Simulation summary

Calculations on Ru(acac)2(CO)2 adsorbed on Ru(0001) precovered with 5.7 NH per nm² (1.59 nm² cell, acac: acetylacetonate) with r2SCAN+rVV10//rev-vdW-DF2 (remark: the same calculation in rev-vdW-DF2 missed its lab check on clean surfaces) yield a change in adsorption energy from the clean surface (positive if weaker) of 0.75 eV.